DFT results

MoSTe (space group R3m), +3% biaxial strain in the (0001) plane
functional: PBE+D3(BJ)
ε_⊥ (normal to the (0001) plane): -1.891 %

lead metasilicate (space group Cmcm)
functional: PBE+D3(BJ)
calculated minimum direct energy gap: 1.327 eV